At the B2GP-PLYP-D3(BJ)//ωB97X-D3(BJ) level, dissociative electron ionisation of an isolated CH2FCHF2 molecule into CH2FCF2⁺, atomic hydrogen and 2 outgoing electrons (parent molecule: 1,1,2-trifluoroethane) (remark: this method's mean absolute error is over its lab check's limit) shows a 0 K thermochemical threshold energy of 12.54 eV. According to r²SCAN-D4//ωB97X-D3(BJ), the gas-phase dissociative electron attachment e⁻ + BCl2(OtBu) → BCl2⁻ + OtBu (remark: not checked against measurements) has a 0 K thermochemical threshold energy of 4.37 eV. According to r²SCAN-D4//ωB97X-D3(BJ), the reaction GeF3(NH2)(g) + e⁻ → GeF3(g) + NH2⁻(g) (remark: not checked against measurements) has a 0 K thermochemical threshold energy of 3.07 eV. According to r²SCAN-D4//ωB97X-D3(BJ), dissociative electron capture by gaseous SiHF2Cl to give SiF2Cl + H⁻ (remark: not checked against measurements) has a 0 K thermochemical threshold energy of 3.24 eV. According to r²SCAN-D4//ωB97X-D3(BJ), the gas-phase dissociative electron attachment e⁻ + iPrOH → iPr + OH⁻ (parent molecule: isopropanol) (remark: not checked against measurements) has a 0 K thermochemical threshold energy of 2.09 eV. According to B2GP-PLYP-D3(BJ)//ωB97X-D3(BJ), the gas-phase dissociative electron attachment e⁻ + YCl3(NHMe2) → YCl2(NHMe2)⁻ + Cl (remark: not checked against measurements) has a 0 K thermochemical threshold energy of 5.07 eV. At the ωB97M-V//ωB97X-D3(BJ) level, the gas-phase dissociative ionization e⁻ + Hf(NMe2)(OH) → Hf(NMe2) + OH⁺ + 2 e⁻ (remark: not checked against measurements) shows a 0 K thermochemical threshold energy of 18.59 eV. According to PBE0-D3(BJ)//ωB97X-D3(BJ), the electron-induced dipolar dissociation of gaseous CHFCl2 into Cl⁻ and CHFCl⁺ (remark: not checked against measurements) has a 0 K thermochemical threshold energy of 8.33 eV. According to B2GP-PLYP-D3(BJ)//ωB97X-D3(BJ), the gas-phase dissociative ionization e⁻ + AlMe(NH3) → Al(NH3) + CH3⁺ + 2 e⁻ (remark: not checked against measurements; a structure keeps a stray imaginary mode) has a 0 K thermochemical threshold energy of 12.67 eV. At the r²SCAN-D4//ωB97X-D3(BJ) level, the gas-phase dissociative electron attachment e⁻ + CuCp(N2) → CuCp⁻ + N2 (remark: not checked against measurements; a structure keeps a stray imaginary mode) shows a 0 K thermochemical threshold energy of 0.54 eV. According to B2GP-PLYP-D3(BJ)//ωB97X-D3(BJ), the gas-phase dissociative ionization e⁻ + InMe2(NC4H8) → InMe(NC4H8)⁺ + CH3 + 2 e⁻ (ligand: pyrrolidino) (remark: not checked against measurements) has a 0 K thermochemical threshold energy of 8.62 eV. According to B2GP-PLYP-D3(BJ)//ωB97X-D3(BJ), the gas-phase dipolar dissociation e⁻ + Ru(C4H6)(CO)3 → Ru(C4H6)(CO)2⁻ + CO⁺ + e⁻ (ligand: butadiene) (remark: not checked against measurements) has a 0 K thermochemical threshold energy of 14.54 eV.